Computed values

Within r²SCAN+rVV10, PdTe2Se4 [Cmmm] is found to have a shear modulus of 13.3 GPa, a Young's modulus of 36.5 GPa, a Poisson ratio of 0.37, a density of 5.97 g/cm³, a hydrostatic bulk modulus of 46.9 GPa and a universal anisotropy index of 3.6.
Within r2SCAN, BaAu11Sn [#12] is found to have a resistivity times mean free path along worst axis of 26.0 ×10⁻¹⁶ Ω m².
Within r²SCAN+rVV10, InNb4Te8 [#44] is found to have a net moment of 0.1 μB per atom.
BaZnIrO5 [C2/c] was studied in r²SCAN shifted to the HSE06 gap, where its refractive index at long wavelengths equals 2.79, its electronic permittivity equals 7.77, its refractive index at 589 nm equals 4.13, its birefringence at long wavelengths equals 0.243, its birefringence at 589 nm equals 1.656 and its onset of direct absorption at 1 per μm equals 1.71 eV.